Calculated properties

r²SCAN predicts that Y₂Ni₂SiC (Immm) has a mean net atomic charge of Y from Bader analysis of 1.72 e, a mean net atomic charge of Ni from Bader analysis of -0.67 e, a mean net atomic charge of Si from Bader analysis of -0.46 e and a mean net atomic charge of C from Bader analysis of -1.63 e. r²SCAN predicts that titanium diarsenide (Pnnm) has a mean net atomic charge of Ti from Bader analysis of 1.43 e and a mean net atomic charge of As from Bader analysis of -0.71 e. r²SCAN predicts that Sc6Co7Al16 (Fm-3m) has a Sc-site V_zz of 4.76 ×10²¹ V/m², an asymmetry parameter η of the Sc EFG tensor of 0.00, a magnitude of e²qQ/h at the Sc site of 25.3 MHz and a highest nuclear quadrupole resonance frequency of scandium of 5.43 MHz. r²SCAN predicts that MgGa₄ (I4/mmm) has a V/N of 19.1 Å3/atom. r²SCAN gives La₂MnIr₃Sb₄ (P-4m2) a calculated band-gap energy (incl. SOC) of 0.00 eV. r²SCAN+rVV10 shifted to the HSE06 gap predicts that RbBiP₂S₆ (P2₁) has a refractive index at 589 nm in a direction 18° from the a axis of 2.64, a refractive index n along [010] at λ = 589 nm of 2.66 and a refractive index at 589 nm at 21° to the c axis of 2.70. r²SCAN+rVV10 predicts that Fr₂Pu₃S₆ (C2/m) has a DOS at E_F of 0.49 per eV per atom. r²SCAN gives CaAg3Pd4O12 (Im-3) a single-crystal elastic constant C11 of 257 GPa, a single-crystal elastic constant C12 of 164 GPa and a single-crystal elastic constant C44 of 62.7 GPa.